formula  space group  functional  permittivity at 633 nm (ε1)  permittivity at 633 nm (ε2)
Ba2Zn  I4/mmm  r2SCAN+rVV10  -6.6  9.6
cubic HfCu3Se4  P-43m  DFT-r2SCAN  5.2  1.3
monoclinic NbTi2HfN4  P2/m  DFT-r2SCAN  -14  3.9
In3Sn  I4/mmm  DFT-r2SCAN  -42  21
orthorhombic PtMgSe2  Immm  r2SCAN+rVV10  14  2.3
tetragonal GaNaPo2  I4/mcm  r2SCAN+rVV10  16  13
tetragonal Ga2CoFe  I4/mmm  DFT-r2SCAN  1.4  22
tetragonal RhCoHf2  P4/mmm  DFT-r2SCAN  4.5  15